Computed values

[r2SCAN] Tl₃CoCl₅ in I4/mcm, neutral Tl self-interstitial, supercell size: 36 atoms: maximum atomic displacement in the host lattice = 1.468 Å
[r2SCAN] GaAl₇P₄As₄ in P1, neutral O interstitial defect, supercell size: 32 atoms: maximum atomic displacement in the host lattice = 0.443 Å